GGA-PBEsol run on Li14MnCuO9 (P3), neutral Li vacancy (site 3 of 6), 25-atom cell, from the pure elements (remark: doubtful: a reported test of magnetic order or of stability may not show what is said of it) finished: defect formation energy = 1.54 eV
r2SCAN+rVV10 run on Zn2Ag5Ba (Immm), (100)-oriented surface, 10.4 Å thin film (remark: doubtful: it includes the strain energy of another functional's geometry) finished: surface energy = 0.85 J/m2
HSE run on Zn2Au3Ti (P4/mmm), (110)-oriented surface, 8.6 Å thin film (remark: doubtful) finished: spin polarisation near the Fermi level = -6.85 %
optB88-vdW run on CaLi4AsP (P2/m) (remark: doubtful: it includes the strain energy of another functional's geometry) finished: energy of mixing from CaLi4P2 and CaLi4As2 in the R-3m structure = 2.718 meV/atom